formula & symmetry & functional & remark & highest zone-center phonon [cm⁻¹] \\
\hline
Br2 Pb2 S1 & No. 166 & DFT-LDA & without LO-TO splitting & 221 \\